Simulation summary

At the HSE06 level, Sb substituting for Y in scheelite-type YVO4 (1 in 4) shows an energy of substitution of 7.62 eV.
At the MACE-MPA-0 (machine-learned potential) level, Pb substituting for Al in Fe2AlB2 (space group P4/mbm) (1 in 6) shows an energy of substitution of 5.51 eV.
According to MACE-MPA-0+D3(BJ) (machine-learned potential), P substituting for O (site 5 of 6) in Bi2Ti4O11 (space group P-1) (1 in 22) has an energy of substitution of 6.80 eV.
At the r2SCAN+SOC level, Cd substituting for Au in BaAuCu (space group P-6m2) (1 in 8) (remark: doubtful: it includes the strain energy of another functional's geometry) shows an energy of substitution of 1.04 eV.
According to r2SCAN+rVV10, Ni substituting for Ag in PtAgCu2 (space group P4/mmm) (1 in 8) has an energy of substitution of 0.49 eV.
At the PBEsol level, Co substituting for Au in LaAuO3 (space group P2_1/m) (1 in 6) shows an energy of substitution of -1.20 eV.
According to rVV10, P substituting for S (site 4 of 5) in ordered ZrSnS2.5Se1.5 (space group P3m1) (1 in 20) has an energy of substitution of 2.60 eV.
At the MACE-MPA-0 (machine-learned potential) level, Cu substituting for Au in Ti4AuC2As (space group P-6m2) (1 in 4) shows an energy of substitution of 0.87 eV.
According to r²SCAN, Se substituting for P in ordered Hf0.5Zr0.5As0.5P0.5 (space group P6_3mc) (1 in 8) has an energy of substitution of 0.82 eV.
According to WC, B substituting for N in Ti3InN (space group Cmmm) (1 in 6) (remark: doubtful: it includes the strain energy of another functional's geometry) has an energy of substitution of 3.59 eV.
At the PET-MAD-S 1.6 (machine-learned potential) level, W substituting for Nb in Zr4NbAu3 (space group P4/mmm) (1 in 4) shows an energy of substitution of 0.14 eV.
According to TM, Co substituting for Pd in SrPd4In (space group F-43m) (1 in 16) (remark: doubtful: it includes the strain energy of another functional's geometry) has an energy of substitution of 1.04 eV.